crystal  space group  case  theory  remark  mean electron mass [m_e]
monoclinic Cd$_2$TeSe  Cm, No. 8  +3% uniaxial strain parallel to [010]  vdW-DF-cx  -  0.06
La2ScAlO6  I4/m  +3% biaxial strain in the (001) plane  DFT (PBEsol)  -  0.75
Hf3TiO8  C222  -  LAK  doubtful  1.15
trigonal Hg$_2$Zn$_2$S$_3$Se  P3m1, No. 156  -  AM05+U  -  0.07
tetragonal HfZrGeSnO$_8$  I-4, No. 82  -  DFT (PBEsol)  -  0.49
orthorhombic HfZrGe$_2$O$_8$  Amm2, No. 38  -  SCAN  -  0.29
monoclinic Al$_3$Nb$_3$N$_8$  Pm, No. 6  fixed Al$_3$V$_3$N$_8$ cell  DFT (PBEsol)  -  0.87
monoclinic Sc$_4$Se$_3$Te$_3$  C2/m, No. 12  -  rev-vdW-DF2  doubtful  0.34